Calculated properties

formula	symmetry	system	functional	surface energy [J/m2]
Sb2TeSe5	Cmcm	(100) surface, ending in half a plane of Sb2TeSe5 over Sb2TeSe5	r2SCAN+rVV10	0.16
Zr5Al3C	P63/mcm	(10-11) face, terminated by half a plane of ZrAl, with ZrAl and Zr beneath	DFT (r2SCAN)	2.00
YZr2N3	I4/mmm	(101) surface, ending in half a plane of Y over N	DFT (r2SCAN)	2.30
Heusler ScAu2In	-	(110) face, ScAu2In-terminated, with ScAu2In beneath	DFT (r2SCAN)	1.06